DFT results

A V_O-Sc_Zr pair in monoclinic zirconia (charge 0, spin 1/2, on the O site with 3 Zr at a mean 2.09 Å, about C1 symmetry, nucleus: O with 4 Zr at 2.16 to 2.28 Å, 2.21 Å from the atom with the most spin) was studied in DFT-HSE06, where its ¹⁷O principal hyperfine coupling constant (smallest in magnitude) equals -3.98 MHz, its ¹⁷O principal hyperfine coupling constant (middle by magnitude) equals -4.11 MHz, its largest-magnitude principal value of the ¹⁷O hyperfine tensor equals -7.78 MHz and its core correction A_1c to the ¹⁷O Fermi-contact hyperfine coupling equals 0.74 MHz.

Within DD-PBE0 on HSE06 geometries, a Cu_i-Ga_Al pair in alpha-alumina (charge 0, spin 1/2, about C3 symmetry, nucleus: Cu with 1 Ga at 2.10 Å, 6 O at 2.12 to 2.17 Å and 1 Al at 2.28 Å, part of the defect, 2.1 Å from the atom with the most spin) (remark: this charge is never the stable one) is found to have a site spin magnetisation (Voronoi-cell integration) of 0.166 electrons.

A H_i-V_O pair in α-quartz silica (net spin 0 μB at charge +1 and 1 μB at charge 0) was studied in HISS (remark: one charge is never the lowest (negative U); one vibration describes it poorly; from an extrapolated curve; such values missed their lab check), where its S_HR in charge state 0, from the geometry of charge state +1 equals 220.

Within DFT-r2SCAN, (Ge, Sn) co-doped monoclinic ZrO2 (P21/c) with 6.25% Ge and 6.25% Sn on the cation sites (stress-free, one quasi-random Zr28Ge2Sn2O64 cell) (remark: not checked against measurements) is found to have an energy relative to the polar orthorhombic Pca2_1 phase of -32.8 meV per formula unit.